Calculated properties

We ran HSE06 + a hydrogenic model with r²SCAN's band mass on a Ca-on-Al substitution in cubic AlIn3As4 (P-43m) (atomically ordered alloy) (remark: spin-orbit coupling matters here, and is left out; not converged with the cell's size; not checked against measurements) and found that its (0/-1) CTL above the VBM is 0.04 eV and its (0/-1) CTL below the CBM is 0.99 eV.

When the Al–Ti complex (Al_Mg–Ti_Mg) in B1 MgO (charge +1, spin 1, about C2v symmetry, nucleus: O with 5 Mg at 2.05 to 2.11 Å and 1 Ti at 2.17 Å, 2.17 Å from the atom with the most spin, mean of 2 alike) is calculated with PBEsol on HSE06 geometries, the isotropic hyperfine interaction with the oxygen-17 nucleus is -0.07 MHz, the A_dip(¹⁷O) (A∥ = A_iso + 2A_dip) is -1.65 MHz, the C_Q(¹⁷O) is 0.39 MHz and the integrated spin magnetization in the atom's Voronoi volume is 0.051 electrons.

We ran harmonic transition-state theory on r²SCAN+rVV10//rev-vdW-DF2 on CH3C(ads) → CH2C(ads) + H(ads) on the Rh(100) surface (remark: the same calculation in rev-vdW-DF2 missed its lab check on barriers) and found that its log10(k_1/s⁻¹), forward step, T = 200 °C is 6.6, its log10(k_1/s⁻¹), forward step, T = 300 °C is 7.6, its log10(k_1/s⁻¹), forward step, T = 400 °C is 8.4 and its common logarithm of the rate constant of the back reaction in s⁻¹ per site, at 300 °C and unit coverages is 7.7.

We ran r²SCAN molecular dynamics on one impact of a neutral 25 eV Kr atom on clean W(110) (launched straight down at a 0 K slab, toward a spot 0.1 Å from the highest W atom, on a line 0.10 Å from a top W and 1.48 Å from another W 2.1 Å below the top, depths counted down from the highest host atom, negative values lying above it) (remark: one trajectory, not a mean) and found that its projectile kinetic energy at 1.3 fs is 25.04 eV, its projectile kinetic energy at 9.8 fs is 25.05 eV, its projectile kinetic energy at 18.4 fs is 24.98 eV, its projectile kinetic energy at 27 fs is 24.16 eV, its projectile kinetic energy at 36.2 fs is 15.10 eV and its projectile kinetic energy at 42.6 fs is 1.45 eV.

When a surface Si atom (bonded to 3 N, and to As of the adsorbate; 0.3 Å below the adsorbate-free surface's top heavy atom) beside reacted AsH3 (split into AsH (on N and Si), H (on Si) and H (on N)) on bare (0001)-oriented β-Si3N4 surface (coverage = 0.67/nm2) is calculated with r²SCAN on r²SCAN+rVV10 geometries (remark: the surface is metastable, as it has a lower form; other products may be lower), the ground-state partial charge on Si from Bader analysis is 2.68 e and the QTAIM charge of Si in the presence of the core hole, including the hole's charge is 2.19 e.

We ran RPBE on r²SCAN+rVV10 geometries on a ferroelectric Pca2_1 Hf0.5Zr0.5O2(001) film sandwiched between Ti-terminated TiN(111) electrodes under short-circuit conditions (8 cation planes thick, ordered alloy, rock-salt TiN strained to fit the film, abrupt single-domain model, polarization counted from cubic fluorite, with Zr in place of all the outermost cations at its top interface, polarized toward the top interface) (remark: not checked against measurements) and found that its electric field in the film perpendicular to the interfaces (positive in the polarisation direction) is -2.4 MV/cm.

When gaseous Na4(C8H6F6NO)4 (C8H6F6NO has SMILES C=CCN=C(C=C([O-])C(F)(F)F)C(F)(F)F) (from the solid, SG P21/c, 4 formula units in the primitive cell, crystallographic disorder modelled as ordered) is calculated with rev-vdW-DF2, the dipole moment is 0.02 D, the average sodium–fluorine bond length is 2.527 Å, the average sodium–nitrogen bond length is 2.397 Å, the average sodium–oxygen bond length is 2.357 Å and the mean ligand-bridged Na–Na distance is 3.399 Å.

When monoclinic (P21/c) Hf0.5Zr0.5O2 with Al on 3.12% of the cation sites, Gd on 3.12% of the cation sites and compensating vacancies on 1.56% of the O sites (stress-free, one quasi-random Hf15Zr15AlGdO63 cell) is calculated with DFT (LDA), the direction-averaged clamped-strain static permittivity is 18.5, the lowest principal static κ at fixed strain is 15.6, the middle principal static relative permittivity at fixed strain is 19.5 and the greatest principal value of the static relative permittivity tensor at zero strain change is 20.6.